Simulation summary

Compound & Symmetry & Theory & Magnetic moment [μB per atom] \\
\hline
Mg30CoFeO32 & P4/mmm & r²SCAN+U & 0.02 \\